DFT results

RbBi2NbSe6 (C2/m) by DFT-PBEsol -> energy of formation -0.53 eV per atom
orthorhombic Ga3Pt5 (Pbam), -3% strain along [001], no Poisson relaxation by r2SCAN+SOC -> density of states within about 0.4 eV of the Fermi level 0.270 states/eV per atom
tetragonal ZnPd2Ni4Re (P-4m2) by MACE-MPA-0 (machine-learned potential) -> elastic constant C44 99.73 GPa, Poisson's ratio (Hill average) 0.307, longitudinal speed of sound in a polycrystal 5.133 km/s, transverse speed of sound in a polycrystal 2.710 km/s, elastic Debye temperature 384.8 K
C (Fd-3m) by HSE06+BSE -> refractive index at 589 nm with excitons 2.518 [measured: refractive index 2.418 (diamond, at 589 nm, mean value)]
rhombohedral BiSnInAu3 (R3) by PET-OMAD-S (machine-learned potential) (remark: without LO-TO splitting) -> top optical phonon 154 cm⁻¹
tetragonal LaBaO (P4/nmm) by DFT-HSE06 -> density of states within about 0.2 eV of the Fermi level 0.795 states/eV per atom
tetragonal Mo2C (I4/mcm) by DFT-HSE06 -> density of states within about 0.2 eV of the Fermi level 0.458 states/eV per atom
monoclinic Sc2Li2SiS6 (Cc) by DFT-r2SCAN -> shear modulus (Hill average) 14.67 GPa, Young's modulus (Hill average) 38.12 GPa, Poisson's ratio (Hill average) 0.299, longitudinal speed of sound in a polycrystal 4.765 km/s, transverse speed of sound in a polycrystal 2.549 km/s
monoclinic BiAg2ScS4 (P2/m) by PBE0 -> calculated band gap 2.19 eV
rock-salt ScP (Fm-3m) by MS-B86bl -> density of states within about 0.2 eV of the Fermi level 0.106 states/eV per atom
triclinic GaInLi2Se2Te2 (P1) by DFT-PBEsol -> lattice constant a 7.337 Å, lattice constant b 7.344 Å, lattice constant c 8.654 Å, density 4.626 g/cm³, mean distance to the nearest neighbour 2.522 Å
monoclinic AgSi2Bi2As (Cc) by r2SCAN+rVV10 -> density of states within about 0.4 eV of the Fermi level 0.220 states/eV per atom
orthorhombic Ga3Rh4Sc (Pmmm) by DFT-r2SCAN -> lattice constant a 3.175 Å, lattice constant b 4.237 Å, lattice constant c 8.454 Å, density 9.722 g/cm³, mean distance to the nearest neighbour 2.617 Å
Ge4SeTe3 (Cm), +1.8% shear strain between [010] and [001] by DFT-HSE06 -> calculated smallest direct gap 0.661 eV, energy relative to the unstrained cell 1.391 meV/atom, shear stress 0.904 GPa
triclinic Ge2H7N3O2 (P-1) by optB86b-vdW -> mean electron mass 1.63 electron masses
tetragonal RuHf3Ba4O12 (P4/mmm) by BEEF-vdW -> density of states within about 0.4 eV of the Fermi level 0.142 states/eV per atom, spin polarisation near the Fermi level -34.64 %, largest spin moment on one atom 1.507 μB